First-principles data

r2SCAN+rVV10 run on Pnma BaCO3(101) with a Fm-3m Au(100) overlayer, lattice match 2 finished: minimum distance across the interface d_min = 2.36 angstrom, interface dipole potential step ΔV = 1.36 eV